Computed values

When one N2 molecule on free-standing monolayer h-BN with a four-atom hole (one N and its three neighbours) whose 6 rim atoms each carry one H (at the transition state for passing through) is calculated with r2SCAN+rVV10 (remark: within the noise), the imaginary frequency along the reaction coordinate with the sheet fixed is 92 cm^-1.